Relaxed structures from a DFT study of these cases:
- a 2-atom Mg cluster on bare C54-TiSi2(001)
- a single Mg adatom on bare C54-TiSi2(001)
- a 3-atom Mg cluster on bare C54-TiSi2(001)
- a 4-atom Mg cluster on bare C54-TiSi2(001)
- a 5-atom Mg cluster on bare C54-TiSi2(001)
- a 6-atom Mg cluster on bare C54-TiSi2(001)

They can include metastable forms and reference structures, such as a clean host or a free molecule. Learned potentials proposed many of the starting structures, and made any amorphous part.

A slab (Mg3Si64Ti32), relaxed in PBEsol with the first 48 atoms held:
99
Lattice="12.5473 0 0 -1.763 12.492 0 0 0 25" pbc="T T F"
Si 4.962 0.254 2
Ti 2.242 0.781 2
Si 12.07 1.307 2
Si 9.447 1.816 2
Ti 6.727 2.342 2
Si 4.008 2.869 2
Si 1.384 3.377 2
Ti 11.212 3.904 2
Si 8.493 4.43 2
Si 5.869 4.938 2
Ti 3.15 5.465 2
Si 0.43 5.992 2
Si 10.354 6.5 2
Ti 7.634 7.027 2
Si 4.915 7.553 2
Si 2.292 8.062 2
Ti -0.428 8.588 2
Si 9.4 9.115 2
Si 6.776 9.623 2
Ti 4.057 10.15 2
Si 1.338 10.676 2
Si -1.286 11.184 2
Ti 8.542 11.711 2
Si 5.822 12.238 2
Ti 0 0 4.127
Si 9.828 0.527 4.127
Si 7.204 1.035 4.127
Ti 4.485 1.562 4.127
Si 1.765 2.088 4.127
Si 11.689 2.596 4.127
Ti 8.97 3.123 4.127
Si 6.25 3.65 4.127
Si 3.627 4.158 4.127
Ti 0.907 4.684 4.127
Si 10.735 5.211 4.127
Si 8.111 5.719 4.127
Ti 5.392 6.246 4.127
Si 2.673 6.773 4.127
Si 0.049 7.281 4.127
Ti 9.877 7.807 4.127
Si 7.158 8.334 4.127
Si 4.534 8.842 4.127
Ti 1.814 9.369 4.127
Si -0.905 9.896 4.127
Si 9.019 10.404 4.127
Ti 6.299 10.93 4.127
Si 3.58 11.457 4.127
Si 0.956 11.965 4.127
Ti 6.263 0.007 6.235
Si 0.913 8.328 6.246
Si 2.732 10.42 6.25
Si 3.545 0.541 6.265
Si 0.909 1.048 6.258
Ti 10.757 1.567 6.292
Si 8.037 2.095 6.252
Si 5.413 2.573 6.272
Ti 2.692 3.114 6.264
Si -0.019 3.668 6.259
Si 9.884 4.186 6.271
Ti 7.169 4.667 6.253
Si 4.47 5.18 6.253
Si 1.844 5.692 6.262
Ti -0.854 6.239 6.257
Si 8.946 6.779 6.307
Si 6.322 7.261 6.299
Ti 3.61 7.799 6.311
Si 10.797 8.814 6.306
Ti 8.079 9.374 6.325
Si 5.374 9.921 6.311
Ti 0.026 10.934 6.308
Si 9.859 11.441 6.28
Si 7.224 11.974 6.272
Si 7.663 3.34 8.345
Si 11.234 0.151 8.367
Ti 8.514 0.822 8.386
Si 5.798 1.253 8.396
Si 3.154 1.781 8.381
Ti 0.432 2.373 8.381
Si 10.26 2.968 8.369
Ti 4.917 3.84 8.39
Si 2.234 4.45 8.383
Si -0.372 4.923 8.367
Si 6.691 5.924 8.387
Si 4.137 6.343 8.373
Ti 1.452 7.028 8.362
Si 11.315 7.499 8.407
Ti 5.844 8.588 8.446
Si 3.122 9.264 8.359
Si 0.55 9.486 8.359
Si 7.529 10.781 8.45
Si 4.956 11.286 8.419
Ti 2.23 11.721 8.383
Si -0.484 12.38 8.374
Ti 9.427 5.469 8.462
Si 8.589 8.019 8.452
Ti 10.37 10.137 8.458
Mg 7.49 6.716 10.69
Mg 10.243 7.695 10.735
Mg 8.06 9.545 10.688

A slab (Mg3Si64Ti32), relaxed in RPBE with the first 48 atoms held:
99
Lattice="12.5473 0 0 -1.763 12.492 0 0 0 25" pbc="T T F"
Si 4.962 0.254 2
Ti 2.242 0.781 2
Si 12.07 1.307 2
Si 9.447 1.816 2
Ti 6.727 2.342 2
Si 4.008 2.869 2
Si 1.384 3.377 2
Ti 11.212 3.904 2
Si 8.493 4.43 2
Si 5.869 4.938 2
Ti 3.15 5.465 2
Si 0.43 5.992 2
Si 10.354 6.5 2
Ti 7.634 7.027 2
Si 4.915 7.553 2
Si 2.292 8.062 2
Ti -0.428 8.588 2
Si 9.4 9.115 2
Si 6.776 9.623 2
Ti 4.057 10.15 2
Si 1.338 10.676 2
Si -1.286 11.184 2
Ti 8.542 11.711 2
Si 5.822 12.238 2
Ti 0 0 4.127
Si 9.828 0.527 4.127
Si 7.204 1.035 4.127
Ti 4.485 1.562 4.127
Si 1.765 2.088 4.127
Si 11.689 2.596 4.127
Ti 8.97 3.123 4.127
Si 6.25 3.65 4.127
Si 3.627 4.158 4.127
Ti 0.907 4.684 4.127
Si 10.735 5.211 4.127
Si 8.111 5.719 4.127
Ti 5.392 6.246 4.127
Si 2.673 6.773 4.127
Si 0.049 7.281 4.127
Ti 9.877 7.807 4.127
Si 7.158 8.334 4.127
Si 4.534 8.842 4.127
Ti 1.814 9.369 4.127
Si -0.905 9.896 4.127
Si 9.019 10.404 4.127
Ti 6.299 10.93 4.127
Si 3.58 11.457 4.127
Si 0.956 11.965 4.127
Si 3.538 0.575 6.33
Si 0.909 1.062 6.304
Si 8.026 2.098 6.326
Si 5.447 2.561 6.335
Ti 2.686 3.123 6.272
Si -0.036 3.698 6.327
Si 9.89 4.201 6.29
Si 4.472 5.168 6.302
Si 1.859 5.674 6.323
Ti -0.873 6.255 6.274
Si 8.935 6.807 6.312
Si 6.315 7.289 6.297
Si 0.9 8.309 6.296
Si 10.818 8.807 6.328
Ti 8.092 9.373 6.31
Si 5.359 9.908 6.307
Si 2.733 10.418 6.305
Si 9.86 11.451 6.333
Si 7.251 11.921 6.32
Ti 4.514 12.484 6.325
Ti 10.747 1.57 6.367
Ti 7.184 4.679 6.354
Ti 3.605 7.792 6.358
Ti 0.028 10.933 6.356
Ti 8.615 0.776 8.431
Si 10.254 3.084 8.423
Si 6.662 6.113 8.437
Si 0.528 9.437 8.445
Si 11.268 0.13 8.534
Si 5.749 1.229 8.538
Si 3.107 1.92 8.513
Ti 0.405 2.405 8.475
Ti 5.011 3.859 8.502
Si 2.284 4.335 8.507
Si -0.437 5.047 8.504
Ti 9.391 5.534 8.477
Si 4.11 6.307 8.453
Ti 1.44 6.983 8.468
Si 11.279 7.465 8.515
Si 8.549 8.096 8.485
Ti 5.749 8.57 8.462
Si 3.067 9.271 8.458
Ti 10.404 10.116 8.478
Si 5.076 11.154 8.465
Ti 2.16 11.72 8.462
Si -0.508 12.414 8.457
Si 7.726 3.308 8.59
Si 7.689 10.471 8.683
Mg 7.171 1.804 10.857
Mg 7.985 12.114 10.913
Mg 8.388 0.808 13.534

A slab (Mg3Si64Ti32), relaxed in PBEsol with the first 48 atoms held:
99
Lattice="12.5473 0 0 -1.763 12.492 0 0 0 25" pbc="T T F"
Si 4.962 0.254 2
Ti 2.242 0.781 2
Si 12.07 1.307 2
Si 9.447 1.816 2
Ti 6.727 2.342 2
Si 4.008 2.869 2
Si 1.384 3.377 2
Ti 11.212 3.904 2
Si 8.493 4.43 2
Si 5.869 4.938 2
Ti 3.15 5.465 2
Si 0.43 5.992 2
Si 10.354 6.5 2
Ti 7.634 7.027 2
Si 4.915 7.553 2
Si 2.292 8.062 2
Ti -0.428 8.588 2
Si 9.4 9.115 2
Si 6.776 9.623 2
Ti 4.057 10.15 2
Si 1.338 10.676 2
Si -1.286 11.184 2
Ti 8.542 11.711 2
Si 5.822 12.238 2
Ti 0 0 4.127
Si 9.828 0.527 4.127
Si 7.204 1.035 4.127
Ti 4.485 1.562 4.127
Si 1.765 2.088 4.127
Si 11.689 2.596 4.127
Ti 8.97 3.123 4.127
Si 6.25 3.65 4.127
Si 3.627 4.158 4.127
Ti 0.907 4.684 4.127
Si 10.735 5.211 4.127
Si 8.111 5.719 4.127
Ti 5.392 6.246 4.127
Si 2.673 6.773 4.127
Si 0.049 7.281 4.127
Ti 9.877 7.807 4.127
Si 7.158 8.334 4.127
Si 4.534 8.842 4.127
Ti 1.814 9.369 4.127
Si -0.905 9.896 4.127
Si 9.019 10.404 4.127
Ti 6.299 10.93 4.127
Si 3.58 11.457 4.127
Si 0.956 11.965 4.127
Ti 2.684 3.127 6.235
Si 9.882 4.2 6.247
Ti -0.872 6.253 6.238
Si 3.545 0.575 6.285
Si 0.893 1.068 6.257
Ti 10.746 1.567 6.329
Si 8.032 2.096 6.274
Si 5.437 2.571 6.285
Si -0.029 3.693 6.285
Ti 7.184 4.68 6.318
Si 4.484 5.166 6.256
Si 1.85 5.68 6.28
Si 8.947 6.795 6.268
Si 6.305 7.291 6.252
Ti 3.605 7.795 6.325
Si 0.913 8.303 6.251
Si 10.81 8.81 6.283
Ti 8.096 9.363 6.263
Si 5.368 9.902 6.26
Si 2.717 10.427 6.26
Ti 0.03 10.934 6.322
Si 9.875 11.445 6.282
Si 7.244 11.913 6.282
Ti 4.513 12.486 6.304
Ti 8.608 0.782 8.33
Si 11.25 0.127 8.441
Si 5.713 1.281 8.441
Si 3.095 1.912 8.429
Ti 0.412 2.394 8.391
Si 10.268 3.078 8.352
Ti 4.997 3.87 8.413
Si 2.263 4.352 8.42
Si -0.424 5.032 8.418
Ti 9.4 5.517 8.391
Si 6.666 6.121 8.365
Si 4.103 6.311 8.365
Ti 1.422 6.991 8.384
Si 11.257 7.483 8.422
Si 8.559 8.077 8.395
Ti 5.769 8.573 8.37
Si 3.076 9.282 8.375
Si 0.523 9.439 8.36
Ti 10.382 10.116 8.394
Si 5.102 11.14 8.4
Ti 2.17 11.723 8.372
Si -0.506 12.413 8.369
Si 7.726 3.299 8.472
Si 7.691 10.507 8.532
Mg 7.161 1.793 10.672
Mg 7.952 12.102 10.72
Mg 8.395 0.825 13.262

A slab (Mg4Si64Ti32), relaxed in r2SCAN+rVV10 with the first 48 atoms held:
100
Lattice="12.5473 0 0 -1.763 12.492 0 0 0 25" pbc="T T F"
Si 4.962 0.254 2
Ti 2.242 0.781 2
Si 12.07 1.307 2
Si 9.447 1.816 2
Ti 6.727 2.342 2
Si 4.008 2.869 2
Si 1.384 3.377 2
Ti 11.212 3.904 2
Si 8.493 4.43 2
Si 5.869 4.938 2
Ti 3.15 5.465 2
Si 0.43 5.992 2
Si 10.354 6.5 2
Ti 7.634 7.027 2
Si 4.915 7.553 2
Si 2.292 8.062 2
Ti -0.428 8.588 2
Si 9.4 9.115 2
Si 6.776 9.623 2
Ti 4.057 10.15 2
Si 1.338 10.676 2
Si -1.286 11.184 2
Ti 8.542 11.711 2
Si 5.822 12.238 2
Ti 0 0 4.127
Si 9.828 0.527 4.127
Si 7.204 1.035 4.127
Ti 4.485 1.562 4.127
Si 1.765 2.088 4.127
Si 11.689 2.596 4.127
Ti 8.97 3.123 4.127
Si 6.25 3.65 4.127
Si 3.627 4.158 4.127
Ti 0.907 4.684 4.127
Si 10.735 5.211 4.127
Si 8.111 5.719 4.127
Ti 5.392 6.246 4.127
Si 2.673 6.773 4.127
Si 0.049 7.281 4.127
Ti 9.877 7.807 4.127
Si 7.158 8.334 4.127
Si 4.534 8.842 4.127
Ti 1.814 9.369 4.127
Si -0.905 9.896 4.127
Si 9.019 10.404 4.127
Ti 6.299 10.93 4.127
Si 3.58 11.457 4.127
Si 0.956 11.965 4.127
Si 0.937 1.016 6.237
Si 5.26 2.707 6.192
Si -0.033 3.654 6.225
Si 10.805 8.874 6.24
Ti 8.098 9.377 6.218
Si 9.875 11.445 6.244
Ti 10.738 1.576 6.342
Si 8.126 2.053 6.256
Ti 2.671 3.124 6.267
Si 9.854 4.19 6.311
Ti 7.168 4.693 6.346
Si 4.419 5.293 6.272
Si 1.828 5.698 6.305
Ti 11.644 6.262 6.297
Si 8.936 6.826 6.268
Si 6.352 7.245 6.275
Ti 3.606 7.802 6.261
Si 0.896 8.309 6.274
Si 5.375 9.865 6.26
Si 2.768 10.378 6.311
Ti 0.061 10.922 6.301
Si 7.239 11.899 6.294
Ti 6.274 0.007 6.41
Si 3.574 0.551 6.35
Si 6.485 2.151 8.071
Si 11.312 0.088 8.342
Ti 0.332 2.296 8.301
Ti 4.755 4.03 8.338
Si 11.227 7.786 8.343
Ti 8.658 0.736 8.401
Si 3.025 1.836 8.447
Si 2.041 4.324 8.435
Si -0.409 4.73 8.365
Ti 9.669 5.704 8.389
Ti 1.236 6.952 8.418
Si 8.61 8.195 8.379
Ti 5.917 8.526 8.382
Si 3.159 9.071 8.428
Si 0.582 9.485 8.394
Ti 10.414 10.192 8.397
Si 7.731 10.57 8.441
Ti 2.211 11.649 8.447
Si -0.468 12.379 8.364
Si 10.169 3.112 8.46
Si 7.03 6.129 8.485
Si 3.911 6.644 8.542
Si 5.232 10.933 8.465
Si 6.236 0.271 9.528
Mg 7.751 3.805 9.567
Mg 4.774 2.265 10.463
Mg 5.502 5.734 10.62
Mg 2.636 5.542 10.699

A slab (Mg4Si64Ti32), relaxed in r2SCAN+rVV10 with the first 48 atoms held:
100
Lattice="12.5473 0 0 -1.763 12.492 0 0 0 25" pbc="T T F"
Si 4.962 0.254 2
Ti 2.242 0.781 2
Si 12.07 1.307 2
Si 9.447 1.816 2
Ti 6.727 2.342 2
Si 4.008 2.869 2
Si 1.384 3.377 2
Ti 11.212 3.904 2
Si 8.493 4.43 2
Si 5.869 4.938 2
Ti 3.15 5.465 2
Si 0.43 5.992 2
Si 10.354 6.5 2
Ti 7.634 7.027 2
Si 4.915 7.553 2
Si 2.292 8.062 2
Ti -0.428 8.588 2
Si 9.4 9.115 2
Si 6.776 9.623 2
Ti 4.057 10.15 2
Si 1.338 10.676 2
Si -1.286 11.184 2
Ti 8.542 11.711 2
Si 5.822 12.238 2
Ti 0 0 4.127
Si 9.828 0.527 4.127
Si 7.204 1.035 4.127
Ti 4.485 1.562 4.127
Si 1.765 2.088 4.127
Si 11.689 2.596 4.127
Ti 8.97 3.123 4.127
Si 6.25 3.65 4.127
Si 3.627 4.158 4.127
Ti 0.907 4.684 4.127
Si 10.735 5.211 4.127
Si 8.111 5.719 4.127
Ti 5.392 6.246 4.127
Si 2.673 6.773 4.127
Si 0.049 7.281 4.127
Ti 9.877 7.807 4.127
Si 7.158 8.334 4.127
Si 4.534 8.842 4.127
Ti 1.814 9.369 4.127
Si -0.905 9.896 4.127
Si 9.019 10.404 4.127
Ti 6.299 10.93 4.127
Si 3.58 11.457 4.127
Si 0.956 11.965 4.127
Ti 2.696 3.123 6.243
Ti -0.876 6.262 6.248
Ti 8.089 9.369 6.214
Ti 4.505 12.476 6.248
Si 3.508 0.586 6.282
Si 0.893 1.096 6.28
Ti 10.752 1.571 6.341
Si 8.072 2.044 6.263
Si 5.438 2.545 6.32
Si -0.047 3.702 6.319
Si 9.867 4.202 6.263
Ti 7.186 4.676 6.34
Si 4.498 5.15 6.28
Si 1.883 5.66 6.282
Si 8.922 6.827 6.277
Si 6.318 7.28 6.289
Ti 3.612 7.797 6.34
Si 0.914 8.3 6.251
Si 10.814 8.809 6.267
Si 5.363 9.928 6.267
Si 2.715 10.438 6.251
Ti 0.018 10.941 6.339
Si 9.859 11.458 6.29
Si 7.254 11.91 6.277
Ti 8.511 0.64 8.39
Si 7.658 3.133 8.381
Si 10.269 3.11 8.382
Ti 9.428 5.607 8.391
Si 4.228 6.308 8.385
Ti 1.533 7.007 8.364
Si 11.293 7.559 8.384
Ti 5.765 8.633 8.375
Si 3.064 9.332 8.381
Si 0.564 9.406 8.381
Ti 10.411 10.105 8.375
Si 4.883 11.179 8.384
Ti 2.095 11.731 8.364
Si -0.598 12.431 8.385
Si 11.18 0.085 8.499
Si 5.744 1.122 8.471
Si 3.109 1.934 8.467
Ti 0.328 2.389 8.477
Ti 5.057 3.855 8.476
Si 2.274 4.313 8.466
Si -0.353 5.124 8.471
Si 6.758 6.159 8.498
Si 8.442 8.213 8.453
Si 7.733 10.525 8.453
Mg 10.127 1.634 10.674
Mg 6.996 1.791 10.695
Mg 10.944 4.45 10.693
Mg 7.816 4.607 10.674

A slab (Mg4Si64Ti32), relaxed in r2SCAN+rVV10 with the first 48 atoms held:
100
Lattice="12.5473 0 0 -1.763 12.492 0 0 0 25" pbc="T T F"
Si 4.962 0.254 2
Ti 2.242 0.781 2
Si 12.07 1.307 2
Si 9.447 1.816 2
Ti 6.727 2.342 2
Si 4.008 2.869 2
Si 1.384 3.377 2
Ti 11.212 3.904 2
Si 8.493 4.43 2
Si 5.869 4.938 2
Ti 3.15 5.465 2
Si 0.43 5.992 2
Si 10.354 6.5 2
Ti 7.634 7.027 2
Si 4.915 7.553 2
Si 2.292 8.062 2
Ti -0.428 8.588 2
Si 9.4 9.115 2
Si 6.776 9.623 2
Ti 4.057 10.15 2
Si 1.338 10.676 2
Si -1.286 11.184 2
Ti 8.542 11.711 2
Si 5.822 12.238 2
Ti 0 0 4.127
Si 9.828 0.527 4.127
Si 7.204 1.035 4.127
Ti 4.485 1.562 4.127
Si 1.765 2.088 4.127
Si 11.689 2.596 4.127
Ti 8.97 3.123 4.127
Si 6.25 3.65 4.127
Si 3.627 4.158 4.127
Ti 0.907 4.684 4.127
Si 10.735 5.211 4.127
Si 8.111 5.719 4.127
Ti 5.392 6.246 4.127
Si 2.673 6.773 4.127
Si 0.049 7.281 4.127
Ti 9.877 7.807 4.127
Si 7.158 8.334 4.127
Si 4.534 8.842 4.127
Ti 1.814 9.369 4.127
Si -0.905 9.896 4.127
Si 9.019 10.404 4.127
Ti 6.299 10.93 4.127
Si 3.58 11.457 4.127
Si 0.956 11.965 4.127
Ti 2.696 3.123 6.246
Ti -0.874 6.262 6.248
Si 0.914 8.301 6.25
Ti 8.088 9.369 6.214
Si 2.715 10.437 6.25
Ti 4.503 12.476 6.248
Si 3.51 0.585 6.279
Si 0.893 1.097 6.278
Ti 10.753 1.57 6.337
Si 8.069 2.048 6.264
Si 5.44 2.542 6.32
Si -0.048 3.704 6.32
Si 9.87 4.198 6.263
Ti 7.187 4.676 6.338
Si 4.499 5.149 6.278
Si 1.882 5.661 6.279
Si 8.921 6.828 6.277
Si 6.319 7.281 6.288
Ti 3.611 7.797 6.341
Si 10.813 8.811 6.264
Si 5.363 9.927 6.264
Ti 0.018 10.941 6.341
Si 9.858 11.457 6.289
Si 7.255 11.91 6.277
Ti 8.516 0.648 8.388
Si 10.269 3.096 8.38
Si 7.675 3.15 8.38
Ti 9.423 5.598 8.388
Si 4.223 6.303 8.379
Ti 1.531 7.007 8.361
Si 11.278 7.563 8.376
Si 8.448 8.211 8.448
Ti 5.765 8.631 8.375
Si 3.063 9.335 8.381
Si 0.566 9.403 8.381
Ti 10.41 10.106 8.376
Si 7.727 10.527 8.448
Si 4.898 11.174 8.377
Ti 2.098 11.731 8.361
Si -0.595 12.434 8.378
Si 11.185 0.09 8.497
Si 5.749 1.122 8.47
Si 3.119 1.923 8.46
Ti 0.334 2.393 8.476
Ti 5.06 3.853 8.476
Si 2.274 4.322 8.46
Si -0.358 5.124 8.47
Si 6.754 6.157 8.498
Mg 10.148 1.617 10.675
Mg 7.013 1.805 10.689
Mg 10.924 4.444 10.69
Mg 7.787 4.632 10.674

A slab (Mg4Si64Ti32), relaxed in r2SCAN+rVV10 with the first 48 atoms held:
100
Lattice="12.5473 0 0 -1.763 12.492 0 0 0 25" pbc="T T F"
Si 4.962 0.254 2
Ti 2.242 0.781 2
Si 12.07 1.307 2
Si 9.447 1.816 2
Ti 6.727 2.342 2
Si 4.008 2.869 2
Si 1.384 3.377 2
Ti 11.212 3.904 2
Si 8.493 4.43 2
Si 5.869 4.938 2
Ti 3.15 5.465 2
Si 0.43 5.992 2
Si 10.354 6.5 2
Ti 7.634 7.027 2
Si 4.915 7.553 2
Si 2.292 8.062 2
Ti -0.428 8.588 2
Si 9.4 9.115 2
Si 6.776 9.623 2
Ti 4.057 10.15 2
Si 1.338 10.676 2
Si -1.286 11.184 2
Ti 8.542 11.711 2
Si 5.822 12.238 2
Ti 0 0 4.127
Si 9.828 0.527 4.127
Si 7.204 1.035 4.127
Ti 4.485 1.562 4.127
Si 1.765 2.088 4.127
Si 11.689 2.596 4.127
Ti 8.97 3.123 4.127
Si 6.25 3.65 4.127
Si 3.627 4.158 4.127
Ti 0.907 4.684 4.127
Si 10.735 5.211 4.127
Si 8.111 5.719 4.127
Ti 5.392 6.246 4.127
Si 2.673 6.773 4.127
Si 0.049 7.281 4.127
Ti 9.877 7.807 4.127
Si 7.158 8.334 4.127
Si 4.534 8.842 4.127
Ti 1.814 9.369 4.127
Si -0.905 9.896 4.127
Si 9.019 10.404 4.127
Ti 6.299 10.93 4.127
Si 3.58 11.457 4.127
Si 0.956 11.965 4.127
Ti 2.702 3.122 6.246
Ti -0.863 6.255 6.245
Ti 8.089 9.367 6.233
Si 2.732 10.437 6.248
Ti 4.499 12.485 6.241
Si 3.531 0.575 6.281
Si 0.909 1.077 6.278
Si 8.049 2.059 6.283
Si 5.433 2.547 6.283
Si -0.058 3.681 6.301
Si 9.904 4.17 6.315
Ti 7.173 4.694 6.286
Si 4.484 5.181 6.26
Si 1.87 5.671 6.274
Si 8.935 6.797 6.302
Si 6.311 7.299 6.259
Ti 3.608 7.809 6.337
Si 0.914 8.302 6.256
Si 10.823 8.798 6.266
Si 5.36 9.94 6.295
Ti 0.027 10.931 6.327
Si 9.859 11.454 6.274
Si 7.246 11.934 6.323
Ti 10.751 1.572 6.385
Si 7.615 3.301 8.343
Si 5.822 1.224 8.418
Si 3.154 1.889 8.428
Ti 4.989 3.857 8.413
Si 2.283 4.36 8.43
Si -0.376 5.07 8.405
Si 6.683 6.129 8.363
Si 4.164 6.303 8.387
Ti 1.5 7.013 8.371
Si 11.188 7.513 8.389
Si 8.51 8.187 8.446
Ti 5.789 8.614 8.401
Si 3.104 9.336 8.371
Si 0.572 9.431 8.377
Ti 10.414 10.098 8.371
Si 7.684 10.566 8.44
Si 4.943 11.26 8.445
Ti 2.189 11.75 8.385
Si -0.511 12.404 8.37
Si 11.255 0.042 8.481
Ti 8.541 0.766 8.483
Ti 0.415 2.399 8.467
Ti 9.348 5.493 8.478
Si 10.214 3.019 8.554
Mg 10.808 1.369 10.704
Mg 11.35 4.333 10.728
Mg 8.501 3.307 10.761
Mg 10.282 2.836 13.177

A slab (Mg4Si64Ti32), relaxed in r2SCAN+rVV10 with the first 48 atoms held:
100
Lattice="12.5473 0 0 -1.763 12.492 0 0 0 25" pbc="T T F"
Si 4.962 0.254 2
Ti 2.242 0.781 2
Si 12.07 1.307 2
Si 9.447 1.816 2
Ti 6.727 2.342 2
Si 4.008 2.869 2
Si 1.384 3.377 2
Ti 11.212 3.904 2
Si 8.493 4.43 2
Si 5.869 4.938 2
Ti 3.15 5.465 2
Si 0.43 5.992 2
Si 10.354 6.5 2
Ti 7.634 7.027 2
Si 4.915 7.553 2
Si 2.292 8.062 2
Ti -0.428 8.588 2
Si 9.4 9.115 2
Si 6.776 9.623 2
Ti 4.057 10.15 2
Si 1.338 10.676 2
Si -1.286 11.184 2
Ti 8.542 11.711 2
Si 5.822 12.238 2
Ti 0 0 4.127
Si 9.828 0.527 4.127
Si 7.204 1.035 4.127
Ti 4.485 1.562 4.127
Si 1.765 2.088 4.127
Si 11.689 2.596 4.127
Ti 8.97 3.123 4.127
Si 6.25 3.65 4.127
Si 3.627 4.158 4.127
Ti 0.907 4.684 4.127
Si 10.735 5.211 4.127
Si 8.111 5.719 4.127
Ti 5.392 6.246 4.127
Si 2.673 6.773 4.127
Si 0.049 7.281 4.127
Ti 9.877 7.807 4.127
Si 7.158 8.334 4.127
Si 4.534 8.842 4.127
Ti 1.814 9.369 4.127
Si -0.905 9.896 4.127
Si 9.019 10.404 4.127
Ti 6.299 10.93 4.127
Si 3.58 11.457 4.127
Si 0.956 11.965 4.127
Si 0.941 1.012 6.232
Si 5.259 2.707 6.192
Si -0.04 3.657 6.22
Si 10.806 8.875 6.239
Ti 8.097 9.375 6.217
Si 9.878 11.44 6.237
Si 3.579 0.551 6.348
Ti 10.734 1.577 6.349
Si 8.13 2.052 6.253
Ti 2.671 3.12 6.259
Si 9.853 4.188 6.313
Ti 7.167 4.699 6.345
Si 4.416 5.291 6.268
Si 1.828 5.699 6.302
Ti 11.64 6.261 6.299
Si 8.932 6.831 6.265
Si 6.35 7.251 6.269
Ti 3.608 7.801 6.264
Si 0.893 8.306 6.27
Si 5.375 9.866 6.257
Si 2.767 10.374 6.311
Ti 0.068 10.92 6.302
Si 7.241 11.893 6.287
Ti 6.273 0.008 6.413
Si 6.495 2.163 8.075
Si 11.326 0.087 8.331
Ti 0.326 2.29 8.296
Ti 4.748 4.027 8.34
Si 11.219 7.788 8.348
Ti 8.659 0.73 8.389
Si 3.015 1.841 8.443
Si 2.029 4.32 8.422
Si -0.417 4.723 8.37
Ti 9.668 5.71 8.389
Ti 1.224 6.942 8.421
Si 8.605 8.201 8.384
Ti 5.904 8.522 8.384
Si 3.153 9.077 8.429
Si 0.582 9.471 8.393
Ti 10.41 10.195 8.405
Ti 2.211 11.644 8.445
Si -0.462 12.378 8.365
Si 10.165 3.124 8.476
Si 7.04 6.137 8.485
Si 7.729 10.566 8.451
Si 5.265 10.943 8.459
Si 3.881 6.639 8.556
Si 6.234 0.269 9.514
Mg 7.75 3.818 9.579
Mg 4.766 2.262 10.455
Mg 5.504 5.764 10.601
Mg 2.655 5.473 10.685

A slab (Mg4Si64Ti32), relaxed in RPBE with the first 48 atoms held:
100
Lattice="12.5473 0 0 -1.763 12.492 0 0 0 25" pbc="T T F"
Si 4.962 0.254 2
Ti 2.242 0.781 2
Si 12.07 1.307 2
Si 9.447 1.816 2
Ti 6.727 2.342 2
Si 4.008 2.869 2
Si 1.384 3.377 2
Ti 11.212 3.904 2
Si 8.493 4.43 2
Si 5.869 4.938 2
Ti 3.15 5.465 2
Si 0.43 5.992 2
Si 10.354 6.5 2
Ti 7.634 7.027 2
Si 4.915 7.553 2
Si 2.292 8.062 2
Ti -0.428 8.588 2
Si 9.4 9.115 2
Si 6.776 9.623 2
Ti 4.057 10.15 2
Si 1.338 10.676 2
Si -1.286 11.184 2
Ti 8.542 11.711 2
Si 5.822 12.238 2
Ti 0 0 4.127
Si 9.828 0.527 4.127
Si 7.204 1.035 4.127
Ti 4.485 1.562 4.127
Si 1.765 2.088 4.127
Si 11.689 2.596 4.127
Ti 8.97 3.123 4.127
Si 6.25 3.65 4.127
Si 3.627 4.158 4.127
Ti 0.907 4.684 4.127
Si 10.735 5.211 4.127
Si 8.111 5.719 4.127
Ti 5.392 6.246 4.127
Si 2.673 6.773 4.127
Si 0.049 7.281 4.127
Ti 9.877 7.807 4.127
Si 7.158 8.334 4.127
Si 4.534 8.842 4.127
Ti 1.814 9.369 4.127
Si -0.905 9.896 4.127
Si 9.019 10.404 4.127
Ti 6.299 10.93 4.127
Si 3.58 11.457 4.127
Si 0.956 11.965 4.127
Si 3.513 0.575 6.318
Si 0.907 1.08 6.323
Si 8.062 2.059 6.307
Ti 2.696 3.123 6.282
Si 9.877 4.188 6.308
Si 4.484 5.166 6.323
Si 1.879 5.672 6.317
Ti -0.872 6.256 6.29
Si 8.927 6.819 6.317
Si 6.323 7.274 6.331
Ti 3.608 7.801 6.349
Si 0.902 8.313 6.293
Si 10.814 8.816 6.303
Ti 8.088 9.369 6.254
Si 5.362 9.921 6.303
Si 2.728 10.425 6.293
Ti 0.021 10.937 6.349
Si 9.854 11.463 6.331
Si 7.249 11.918 6.317
Ti 4.502 12.481 6.29
Ti 10.755 1.564 6.37
Si 5.435 2.556 6.358
Si -0.043 3.69 6.358
Ti 7.183 4.682 6.369
Si 4.201 6.358 8.448
Ti 1.51 7.015 8.446
Si 11.268 7.569 8.447
Si 3.079 9.289 8.448
Si 0.551 9.45 8.448
Si 4.91 11.169 8.447
Ti 2.12 11.724 8.447
Si -0.57 12.38 8.448
Ti 8.509 0.661 8.47
Si 5.752 1.155 8.538
Si 3.121 1.903 8.521
Si 10.272 3.059 8.457
Si 7.659 3.185 8.456
Si 2.266 4.345 8.519
Si -0.36 5.092 8.539
Ti 9.432 5.586 8.47
Si 8.462 8.192 8.51
Ti 5.776 8.626 8.457
Ti 10.401 10.112 8.457
Si 7.716 10.546 8.51
Si 11.188 0.128 8.573
Ti 0.36 2.381 8.554
Ti 5.028 3.865 8.553
Si 6.753 6.117 8.573
Mg 10.133 1.614 10.819
Mg 6.994 1.799 10.827
Mg 10.949 4.442 10.826
Mg 7.814 4.627 10.819
